Computed values

rock-salt LaS (space group Fm-3m)
functional: r2SCAN+rVV10
transverse optical phonon frequency at the Γ point: 264 cm-1